Computed values

Crystal  Space group  System  Method  Remark  Result
tetragonal Al<sub>4</sub>NiCoRu<sub>2</sub>  #123  -  OFR2  -  DOS within ~0.4 eV of E<sub>F</sub> 0.290 states/eV per atom
tetragonal Al<sub>2</sub>NiNb  #123  cadmium replacing aluminum (CdAl), 1 in 16  WC  -  DOS within ~0.4 eV of E<sub>F</sub> 0.418 states/eV per atom
hexagonal Al<sub>5</sub>Rh<sub>2</sub>  #194  silicon replacing aluminum (SiAl) (next to 8 Al and 4 Rh), 1 in 20  r2SCAN+D3(BJ)-ATM+SOC  -  DOS within ~0.4 eV of E<sub>F</sub> 0.210 states/eV per atom
MoPt4  I4/m  -  DFT (PBEsol)  -  DOS within ~0.2 eV of E<sub>F</sub> 0.903 states/eV per atom; isotropic shear modulus μ (Hill approximation) 127.4 GPa; Young's modulus (Voigt–Reuss–Hill average) 334.7 GPa; single-crystal elastic constant C11 447.4 GPa; single-crystal elastic constant C12 210.6 GPa; single-crystal elastic constant C13 234.1 GPa
Ti3B4  Immm  Fe substituting for Ti (12-fold site), 6.67% Fe  DFT (PBEsol)  -  DOS within ~0.4 eV of E<sub>F</sub> 0.430 states/eV per atom; near-E<sub>F</sub> spin polarization 2.19 %; net spin magnetisation per cell 0.828 μ_B; maximum local spin moment 0.910 μ_B
monoclinic RhFe<sub>5</sub>(100) surface  #12  17.2 Å film  DFT (r2SCAN)  -  DOS within ~0.2 eV of E<sub>F</sub> 0.507 states/eV per atom; near-E<sub>F</sub> spin polarization -52.41 %; maximum local spin moment 3.275 μ_B
rhombohedral ordered ZrSe<sub>1.75</sub>S<sub>0.25</sub>  #160  -  hybrid DFT (HSE06)  -  ΔH<sub>mix</sub> relative to ZrS<sub>2</sub> (Fd-3m) and ZrSe<sub>2</sub> (Fd-3m) 0.643 meV/atom
tetragonal AlAu<sub>2</sub>Mn  #123  nickel replacing manganese (NiMn), 1 in 8  DFT (PBEsol)  not the ground state; doubtful: it relaxed to a cell whose proportions differ from the given one's by over 8%  energy of substitution -0.44 eV